Computed values

| Crystal | Space group | Method | Remark | Bulk elastic modulus [GPa] |
|---|---|---|---|---|
| CaIrN | P4_2/mmc | PET-OMAD-S (machine-learned potential) | doubtful: it relaxed to a cell whose proportions differ from the given one's by over 8% | 133 |
| NaGaS2 | I4/mcm | PET-OMat-S (machine-learned potential) | - | 30 |
| HgTe5Zn4 | I-4 | PET-OMAD-S (machine-learned potential) | - | 47 |
| AlHf4 | I4/m | DFT (PBEsol) | - | 110 |